Calculated properties

| Compound | System | Method | Remark | Bader charge of Xe [e] | Largest displacement of an atom of the glass [Å] | Strain energy of the glass [eV] | Strain energy that stays once the gas is removed [eV] |
|---|---|---|---|---|---|---|---|
| non-crystalline GeS2 | one Xe atom, saddle point at a single cell's diffusion bottleneck, whose center is 2.1 Å from the closest atom of the guest-free glass, closest contact d(Xe–S) = 3.35 Å | r2SCAN+rVV10 | a learned potential made the glass; bonds of the glass change; the top is approximate, as no saddle converged | 0.02 | 1.43 | 0.73 | 0.05 |